Simulation summary

We ran optB88-vdW on the (100) surface of Mg2LaZn4 (space group I4/mmm) (6.9 Å film) (remark: doubtful) and found that its mean density of states in a window of roughly ±0.2 eV centred on EF is 0.747 states/eV per atom. When the (10-10) surface plane of trigonal AgPt8 (space group P-31m) (thickness t = 8.3 Å) is calculated with r2SCAN meta-GGA, the mean density of states in a window of roughly ±0.2 eV centred on EF is 1.605 states/eV per atom. When monoclinic VMoS4 (space group Cm) is calculated with HSE12, the mean density of states in a window of roughly ±0.2 eV centred on EF is 0.245 states/eV per atom. We ran HSE06 hybrid DFT on trigonal diindium selenide (In2Se) (space group P-3m1) and found that its mean density of states in a window of roughly ±0.2 eV centred on EF is 0.263 states/eV per atom and its average vF is 8.966 10⁵ m/s. When the (010) surface plane of monoclinic Ga2In4Sr3 (space group C2/m) (thickness t = 9.7 Å) is calculated with HSE06 hybrid DFT, the mean density of states in a window of roughly ±0.2 eV centred on EF is 0.525 states/eV per atom. We ran HSE06 hybrid DFT on Heusler InNi2Mg (space group Fm-3m) and found that its mean density of states in a window of roughly ±0.2 eV centred on EF is 0.393 states/eV per atom and its average vF is 8.800 10⁵ m/s. We ran DFT (PBEsol) on a (0001) thin film of Ru2Mo (≈13 Å thick, Ru → Ni substitution at the outermost Ru sites) and found that its mean density of states in a window of roughly ±0.2 eV centred on EF is 0.895 states/eV per atom. We ran DFT-LDA on the (110) surface of CaYS2 (space group P4/mmm) (5.5 Å film) and found that its mean density of states in a window of roughly ±0.2 eV centred on EF is 0.353 states/eV per atom. We ran HSE06 hybrid DFT on the (100) surface plane of tetragonal neptunium (Np) (space group P4/nmm) (thickness t = 11.4 Å) and found that its mean density of states in a window of roughly ±0.2 eV centred on EF is 1.132 states/eV per atom. We ran HSE06 hybrid DFT on the (0001) surface plane of hexagonal Sn3In (space group P63/mmc) (thickness t = 8.2 Å) (remark: doubtful) and found that its mean density of states in a window of roughly ±0.2 eV centred on EF is 0.578 states/eV per atom. We ran r2SCAN meta-GGA on the (11-20) surface of PtPd2Au (space group R-3m) (11.1 Å film) and found that its mean density of states in a window of roughly ±0.2 eV centred on EF is 1.376 states/eV per atom. We ran vdW-DF3-opt2 on the (11-20) surface of HfCu2 (space group P6/mmm) (12.7 Å film) and found that its mean density of states in a window of roughly ±0.2 eV centred on EF is 0.694 states/eV per atom. We ran r²SCAN+SOC on the (101) surface plane of tetragonal Ti3Sb (space group I4/mcm) (thickness t = 9.3 Å) and found that its mean density of states in a window of roughly ±0.2 eV centred on EF is 0.971 states/eV per atom. We ran rVV10 on monoclinic AgBrCl (space group P21/m) and found that its mean density of states in a window of roughly ±0.2 eV centred on EF is 0.711 states/eV per atom, its Hill shear modulus is 7.99 GPa, its VRH Young's modulus is 21.65 GPa and its Poisson's ratio from the Hill-averaged bulk and shear moduli is 0.355. When the (100) surface plane of tetragonal RhLaMgSi2 (space group I-4m2) (thickness t = 10.3 Å) is calculated with r2SCAN meta-GGA, the mean density of states in a window of roughly ±0.2 eV centred on EF is 0.563 states/eV per atom. We ran HSEsol on Pt2Ni (space group I4/mmm) and found that its mean density of states in a window of roughly ±0.2 eV centred on EF is 0.366 states/eV per atom, its spin polarization near the Fermi level is -23.04 % and its largest local spin magnetic moment μ_spin is 1.282 Bohr magnetons. When the (110) surface plane of tetragonal ZnCoHfSc (space group P4mm) (thickness t = 9.0 Å) is calculated with HSE06 hybrid DFT, the mean density of states in a window of roughly ±0.2 eV centred on EF is 0.425 states/eV per atom, the spin polarization near the Fermi level is 31.70 % and the largest local spin magnetic moment μ_spin is 1.750 Bohr magnetons. We ran HSE06 hybrid DFT on the (110) surface plane of tetragonal RuMo2Ti2 (space group I4/mmm) (thickness t = 4.4 Å) and found that its mean density of states in a window of roughly ±0.2 eV centred on EF is 0.664 states/eV per atom. We ran rev-vdW-DF2 on orthorhombic Zn2PdLaSi (space group Imm2) and found that its mean density of states in a window of roughly ±0.2 eV centred on EF is 0.528 states/eV per atom. We ran WC on the (110) surface plane of tetragonal La2PAs (space group P4/mmm) (thickness t = 12.1 Å) and found that its mean density of states in a window of roughly ±0.2 eV centred on EF is 0.060 states/eV per atom. When a (100) film of MgRh2Zn2 (about 14 Å thick (on the ordered crystal's own axes), with Cd for the outermost Zn) is calculated with vdW-DF-cx, the mean density of states in a window of roughly ±0.2 eV centred on EF is 0.463 states/eV per atom. When the (11-20) surface plane of rhombohedral Bi2PtSe (space group R-3m) (thickness t = 7.9 Å) is calculated with HSE06 hybrid DFT, the mean density of states in a window of roughly ±0.2 eV centred on EF is 0.456 states/eV per atom. When a (110) film of Ta2WCu (about 9 Å thick) is calculated with DFT-LDA, the mean density of states in a window of roughly ±0.2 eV centred on EF is 0.811 states/eV per atom. We ran DFT-LDA on the (101) surface plane of tetragonal SnCa4P (space group P4/mmm) (thickness t = 8.2 Å) and found that its mean density of states in a window of roughly ±0.2 eV centred on EF is 0.403 states/eV per atom.